formula; symmetry; system; method; remark; diffusion activation energy at constant vacancy concentration [eV]
NbAl3; I4/mmm, tetragonal; Ge diffusing by the vacancy mechanism, on the Al sublattice, in a pair with one Al vacancy; PBEsol on r²SCAN geometries; the same calculation in r2SCAN missed its lab check; 0.68
TiSi; Pnma, orthorhombic; Ni diffusing by the vacancy mechanism, replacing silicon, paired with a silicon vacancy, with b < c < a; PBEsol on r²SCAN geometries; "the same calculation in r2SCAN missed its lab check; an upper bound"; 2.67
MoP; P-6m2, hexagonal; Rh diffusing by the vacancy mechanism, on the Mo sublattice, in a pair with one Mo vacancy; DFT (r2SCAN); this method missed its lab check; 3.57
HfC; Fm-3m, cubic; Fe diffusing by the vacancy mechanism, on the C sublattice, in a pair with one C vacancy; RPBE on r²SCAN geometries; the same calculation in r2SCAN missed its lab check; 2.13